Compound  Case  Functional  Remark  Total energy referenced to 0.875 NaCl-type CaO plus 0.125 wurtzite-type ZnO [meV per formula unit]
CaO:Zn (rock salt, 2 Zn_Ca in 16 f.u.)  quasi-random site occupation (one cell), zero-stress geometry  LDA  not checked against measurements  80.9